Pca2_1 HfO2 (111) slab in vacuum (8 cation layers), polar axis c, bare by r2SCAN+rVV10 (remark: the same calculation in HSE06 missed its lab check; the k-mesh can miss a band edge) => E_vac − E_VBM(bulk) at the positive polar surface 5.57 eV, bulk-referenced ionization potential of the negatively polarized surface 9.25 eV
Pca2_1 ZrO2 (001) slab in vacuum (4 cation layers), polar axis c, 1×2 cell, with 1 × (O²⁻ added on the positive face and O²⁻ taken off on the negative face) per 53 Å² cell by one-shot HSE06 on r2SCAN+rVV10 orbitals and geometries (remark: not checked against measurements; it may have no barrier to the lower form; only metastable; the k-mesh can miss a band edge) => ionization energy at the positive polar face 7.21 eV, ionization energy (IE) at the face with negative polarization charge 8.08 eV, electron affinity of the positive polar surface 2.80 eV, electron affinity χ of the negatively poled surface 3.67 eV, calculated electronic band gap (counting any surface states) 4.41 eV
Pca2_1 Hf0.5Zr0.5O2 (111) slab in vacuum (2 cation layers), polar axis c, Hf and Zr in alternate planes, in-plane lattice relaxed, with areas as cut, bare, faces named by its polarization as cut by r2SCAN+rVV10 (remark: not checked against measurements; the film left that phase as it relaxed, and what it became depends on the search; the k-mesh can miss a band edge) => ionization energy at the positive polar face 7.42 eV, ionization energy (IE) at the face with negative polarization charge 7.82 eV, electron affinity of the positive polar surface 2.70 eV, electron affinity χ of the negatively poled surface 3.09 eV, calculated electronic band gap (counting any surface states) 4.73 eV